Computed values

amorphous C61Si39 at 2.719 g/cm³ / r2SCAN+rVV10 (remark: a learned potential made the glass; this method failed its lab check; its conductivities tend to be low) / k$_{AF}$ (T = 600 K): 1.51 W/(m·K)
Ge$_{0.21}$As$_{0.09}$Se$_{0.7}$ glass / r2SCAN+rVV10 (remark: a learned potential made the glass; this method failed its lab check; its conductivities tend to be low) / k$_{AF}$ (T = 100 K): 0.128 W/(m·K) / k$_{AF}$ (T = 150 K): 0.137 W/(m·K) / k$_{AF}$ (T = 200 K): 0.140 W/(m·K) / k$_{AF}$ (T = 250 K): 0.143 W/(m·K) / k$_{AF}$ (T = 400 K): 0.145 W/(m·K) / k$_{AF}$ (T = 500 K): 0.146 W/(m·K)
an amorphous solid of 55.4% SiO2, 44.6% CaO by moles / r2SCAN+rVV10 (remark: a learned potential made the glass; this method failed its lab check; its conductivities tend to be low) / k$_{AF}$ (T = 600 K): 0.946 W/(m·K)
Si–C–N–H glass (46 at.% Si, 14 at.% C, 13 at.% N and 27 at.% H, mass density 2.032 g cm⁻³) / r2SCAN+rVV10 (remark: a learned potential made the glass; this method failed its lab check; its conductivities tend to be low) / k$_{AF}$ (T = 100 K): 0.290 W/(m·K) / k$_{AF}$ (T = 150 K): 0.407 W/(m·K) / k$_{AF}$ (T = 200 K): 0.485 W/(m·K) / k$_{AF}$ (T = 250 K): 0.539 W/(m·K) / k$_{AF}$ (T = 400 K): 0.626 W/(m·K) / k$_{AF}$ (T = 500 K): 0.654 W/(m·K)
Sn$_{0.71}$Ga$_{0.16}$Zn$_{0.13}$O$_{1.79}$ glass / r2SCAN+rVV10 (remark: a learned potential made the glass; this method failed its lab check; its conductivities tend to be low) / k$_{AF}$ (T = 100 K): 0.435 W/(m·K) / k$_{AF}$ (T = 150 K): 0.581 W/(m·K) / k$_{AF}$ (T = 200 K): 0.682 W/(m·K) / k$_{AF}$ (T = 250 K): 0.753 W/(m·K) / k$_{AF}$ (T = 400 K): 0.865 W/(m·K) / k$_{AF}$ (T = 500 K): 0.899 W/(m·K)
amorphous Hf65Si22Y13 oxide / r2SCAN+rVV10 (remark: a learned potential made the glass; this method failed its lab check; its conductivities tend to be low) / k$_{AF}$ (T = 100 K): 0.366 W/(m·K) / k$_{AF}$ (T = 150 K): 0.502 W/(m·K) / k$_{AF}$ (T = 200 K): 0.602 W/(m·K) / k$_{AF}$ (T = 250 K): 0.675 W/(m·K) / k$_{AF}$ (T = 400 K): 0.795 W/(m·K) / k$_{AF}$ (T = 500 K): 0.833 W/(m·K)
Hf$_{0.67}$Zr$_{0.25}$Zn$_{0.08}$O$_{1.92}$ glass / r2SCAN+rVV10 (remark: a learned potential made the glass; this method failed its lab check; its conductivities tend to be low) / k$_{AF}$ (T = 600 K): 1.01 W/(m·K)
amorphous Ta79La14Al7 oxide / r2SCAN+rVV10 (remark: a learned potential made the glass; this method failed its lab check; its conductivities tend to be low) / k$_{AF}$ (T = 100 K): 0.338 W/(m·K) / k$_{AF}$ (T = 150 K): 0.447 W/(m·K) / k$_{AF}$ (T = 200 K): 0.526 W/(m·K) / k$_{AF}$ (T = 250 K): 0.585 W/(m·K) / k$_{AF}$ (T = 400 K): 0.686 W/(m·K) / k$_{AF}$ (T = 500 K): 0.720 W/(m·K)
Si$_{0.61}$Ti$_{0.3}$Nb$_{0.09}$O$_{2.045}$ glass / r2SCAN+rVV10 (remark: a learned potential made the glass; this method failed its lab check; its conductivities tend to be low) / k$_{AF}$ (T = 100 K): 0.441 W/(m·K) / k$_{AF}$ (T = 150 K): 0.594 W/(m·K) / k$_{AF}$ (T = 200 K): 0.697 W/(m·K) / k$_{AF}$ (T = 250 K): 0.771 W/(m·K) / k$_{AF}$ (T = 400 K): 0.906 W/(m·K) / k$_{AF}$ (T = 500 K): 0.955 W/(m·K)
Zr$_{0.59}$Hf$_{0.41}$O$_2$ glass / r2SCAN+rVV10 (remark: a learned potential made the glass; this method failed its lab check; its conductivities tend to be low) / k$_{AF}$ (T = 600 K): 1.11 W/(m·K)
Ti$_{0.8}$Bi$_{0.2}$O$_{1.9}$ glass / r2SCAN+rVV10 (remark: a learned potential made the glass; this method failed its lab check; its conductivities tend to be low) / k$_{AF}$ (T = 100 K): 0.414 W/(m·K) / k$_{AF}$ (T = 150 K): 0.620 W/(m·K) / k$_{AF}$ (T = 200 K): 0.772 W/(m·K) / k$_{AF}$ (T = 250 K): 0.881 W/(m·K) / k$_{AF}$ (T = 400 K): 1.06 W/(m·K) / k$_{AF}$ (T = 500 K): 1.11 W/(m·K)
Sn$_{0.69}$In$_{0.24}$Al$_{0.07}$O$_{1.845}$ glass / r2SCAN+rVV10 (remark: a learned potential made the glass; this method failed its lab check; its conductivities tend to be low) / k$_{AF}$ (T = 600 K): 0.919 W/(m·K)